Simulation summary

| Formula | Case | Theory | P-Cl distance [Å] |
|---|---|---|---|
| gaseous PCl | name: phosphorus monochloride | ωB97X-D3(BJ) | 2.011 |